Compound & System & Theory & Remark & Result \\
\hline
beta-SiC & Mn on C's site, charge +1, 2 unpaired electrons, Mn relaxed off the site, like an interstitial beside a vacancy, no free-carrier scattering & PBEsol (partly with r²SCAN force constants) + T-matrix and Boltzmann transport & the same calculation in r2SCAN missed its lab check on dopants that give free carriers; the defect's scattering is probably a little low; leaves out scattering by the defect's spin or reorientation; may not be converged in the phonon mesh; rough, as it's largely extrapolated to long waves; from a small supercell, whose images affect the defect strongly & lattice part of the thermal conductivity at room temperature with 1 × 10²¹ defects per cm³ 62.0 W/m·K \\
zinc-blende aluminum monophosphide & C_Al, charge state +1, free-carrier scattering neglected, defect concentration 1 × 10²⁰ cm⁻³ & HSE06 (partly with r²SCAN force constants) + T-matrix and Boltzmann transport & the same calculation in r2SCAN missed its lab check on dopants that give free carriers & lattice thermal conductivity at room temperature with defect scattering from the mass difference only 92.1 W/m·K \\